DFT results

formula, space group, functional, total magnetic moment per atom [μB/atom]
NaNiRuF6, P312, r2SCAN+rVV10, 0.00